Calculated properties

[PW91] AlAg in P2₁3: D(E) averaged from about 0.2 eV below to about 0.2 eV above EF = 0.245 states/eV per atom
[vdW-DF-C09] PdCo₄Fe₅ in P4/mmm, biaxially strained by -2% in the (001) plane (remark: doubtful: the k-mesh, or the interpolation on it, may be too coarse): D(E) averaged from about 0.2 eV below to about 0.2 eV above EF = 0.748 states/eV per atom, degree of spin polarisation around EF = -56.26 %
[r²SCAN+SOC] HfWSiPd in Pmmm, under 10 GPa: D(E) averaged from about 0.2 eV below to about 0.2 eV above EF = 0.485 states/eV per atom
[DFT-LDA] AlNbB₄ in Pmmm, biaxially strained by +2.4% in the (100) plane: D(E) averaged from about 0.2 eV below to about 0.2 eV above EF = 0.227 states/eV per atom
[GGA-PBEsol] InAgNi₂Sb in P3m1: D(E) averaged from about 0.2 eV below to about 0.2 eV above EF = 0.357 states/eV per atom
[GGA-PBEsol] Ta₃Hf₂C₅ in R3̄m: D(E) averaged from about 0.2 eV below to about 0.2 eV above EF = 0.277 states/eV per atom
[LDA (VWN)] ZnHgMgTe₃ in P3m1: D(E) averaged from about 0.2 eV below to about 0.2 eV above EF = 0.500 states/eV per atom
[AM05] HgZnTl₂Br₆ in P4/mmm, under 4.5 GPa: D(E) averaged from about 0.2 eV below to about 0.2 eV above EF = 0.036 states/eV per atom
[PBE+D3] SbAl2NP2 in I-4m2 (remark: doubtful): D(E) averaged from about 0.2 eV below to about 0.2 eV above EF = 0.233 states/eV per atom
[DFT-LDA] NiPt₂Fe in P4/mmm: D(E) averaged from about 0.2 eV below to about 0.2 eV above EF = 1.041 states/eV per atom, degree of spin polarisation around EF = -54.64 %, maximum spin magnetic moment on a single atom = 2.967 μB
[DFT-LDA] Ru₂Gd in Fd3̄m, biaxially strained by +2.4% in the (001) plane: D(E) averaged from about 0.2 eV below to about 0.2 eV above EF = 1.107 states/eV per atom, degree of spin polarisation around EF = 12.14 %, maximum spin magnetic moment on a single atom = 6.784 μB, E(ε) − E(0) = 5.882 meV atom⁻¹, average of the two in-plane principal stresses (tension taken as positive) = 2.327 GPa
[r²SCAN] W4MoC5 in Cm, at 10 GPa: D(E) averaged from about 0.2 eV below to about 0.2 eV above EF = 0.145 states/eV per atom
[DFT-LDA] Al₅Ni in P4/mmm: D(E) averaged from about 0.2 eV below to about 0.2 eV above EF = 0.397 states/eV per atom
[GGA-PBEsol] SrIn2Ag in P4/mmm: D(E) averaged from about 0.2 eV below to about 0.2 eV above EF = 0.360 states/eV per atom, ⟨vF⟩ = 6.960 10⁵ m/s, polycrystalline shear modulus in the Voigt-Reuss-Hill approximation = 19.84 GPa, VRH-averaged elastic modulus E = 52.16 GPa, C11 = 57.83 GPa, C12 = 33.07 GPa
[r²SCAN] hexagonal close-packed Ta: D(E) averaged from about 0.2 eV below to about 0.2 eV above EF = 1.238 states/eV per atom, ⟨vF⟩ = 4.838 10⁵ m/s, energy relative to bcc = 294.6 meV atom⁻¹
[WC] ordered Ta₀.₅Nb₀.₅Al₃ in Cmmm, biaxially strained by -2.25% in the (010) plane: D(E) averaged from about 0.2 eV below to about 0.2 eV above EF = 0.135 states/eV per atom, E(ε) − E(0) = 18.15 meV atom⁻¹, average of the two in-plane principal stresses (tension taken as positive) = -8.656 GPa